* Zr-Fe-Sn compound Zr5FeSn2 [I4/mcm]: r2SCAN magnetic moment per atom 0.15 Bohr magnetons per atom
* BaPb4Sb2Te3 [R-3m]: optB86b-vdW calculated density 7.58 g/cm³, formation energy ΔEcp relative to the most competing phases 130 meV per atom, electronic density of states at the Fermi level N(EF) 0.92 per eV per atom